First-principles data

Q: What does r2SCAN+rVV10 give for Cs3Au2I7 [I4/mmm]?
A: The unscreened Drude plasma frequency ħω_p is 2.63 eV, the minimum principal-axis bare plasma energy ħω_p,min is 0.25 eV, the first (lowest) plasmon energy is 1.29 eV, the optical transparency window width ΔE above the plasmon is 0.05 eV, the solar absorptivity of the opaque material is 68 % and the visible light transmission (VLT) through a 10 nm film is 75 %.

Task: estimate the r2SCAN+U result for YMnCrO5 [P21/c].
Answer: depth of the opposite-spin VBM below the overall VBM 1.35 eV and energy of the other spin channel's band edge above the conduction band minimum 2.13 eV

Q: What does r2SCAN give for Ni7Rh2Cu [P-1]?
A: The Rh magnetic moment is 0.74 Bohr magnetons and the Cu magnetic moment is 0.06 Bohr magnetons.

Task: estimate the r2SCAN result for Ba5Cu [Cm].
Answer: number of 5p electrons per barium atom in filled states 6.0, barycentre of the filled part of the Ba 5p band referenced to the Fermi energy -14.64 eV, number of 3d electrons per copper atom in filled states 9.9 and barycentre of the filled part of the Cu 3d band referenced to the Fermi energy -2.80 eV

Task: estimate the r2SCAN result for W2Ir2PtB5 [Imm2].
Answer: shear modulus μ 163 GPa, Young modulus 416 GPa, Poisson's ratio σ 0.27, crystallographic density Dx 15.4 g/cm³, bulk modulus B 305 GPa and Ranganathan–Ostoja-Starzewski anisotropy index 0.07

Task: estimate the r2SCAN result for Li8CdTl3 [Cm].
Answer: number of 4d electrons per cadmium atom in filled states 10, barycentre of the filled part of the Cd 4d band referenced to the Fermi energy -8.94 eV, number of 6s electrons per thallium atom in filled states 1.5, barycentre of the filled part of the Tl 6s band referenced to the Fermi energy -6.55 eV, number of 6p electrons per thallium atom in filled states 2.9 and barycentre of the filled part of the Tl 6p band referenced to the Fermi energy -1.57 eV

Task: estimate the r2SCAN+rVV10 result for Ge(SO4)2 [C2/m].
Answer: conduction-band density-of-states effective mass 0.94 m_e, Nc at 300 K 2.3e+19 per cm³, energy separation between the two lowest conduction bands 3.79 eV, valence-band hole effective mass 7.2 m_e, mdh* 10 m_e and effective valence band density of states (300 K) 8.1e+20 per cm³

Task: estimate the r2SCAN+rVV10 result for K2Np3SnS8 [R3m].
Answer: electron band mass 25.00 m_e